First-principles data

According to HSE06 on r²SCAN geometries, an In atom (bonded to 6 O; 3.84 Å from the defect) at an O vacancy with one H 3.8 Å away (charge -1; as H on metal; the missing O was bonded to 1 Ga and 2 Zn; the metals nearest to the vacant site are In at 1.6 Å, In at 1.8 Å, Zn at 1.9 Å, Zn at 3.5 Å and In at 3.6 Å) in non-crystalline In–Ga–Zn oxide with [In]:[Ga]:[Zn] = 5:1:3 (remark: such values missed their lab check, which had only other elements; a learned potential made the glass; it may ionize in a larger cell; metals trap two of the electrons, and in HSE06 such forms are almost never as stable as charge +1) has a ¹¹⁵In nuclear quadrupole coupling constant (C_Q) of -215 MHz.